First-principles data

r²SCAN run on ReTaS2Te2 (Imm2, orthorhombic), (010) in-plane biaxial strain of +1.5% finished: cell length a = 7.203 angstrom, lattice parameter b = 7.484 angstrom, c-axis length = 10.44 angstrom, mass per unit volume = 8.101 g/cm3, mean NN distance = 2.517 angstrom, shortest Ta–X distance (X in the first shell) = 2.362 angstrom
r²SCAN run on MgCu2-type W2Zr, (001) in-plane biaxial strain of +0.75% finished: N(E) within ~0.2 eV of E_F = 0.424 states/eV per atom, strain energy = 1.991 meV atom⁻¹, average of the two in-plane principal stresses (tension taken as positive) = 2.321 GPa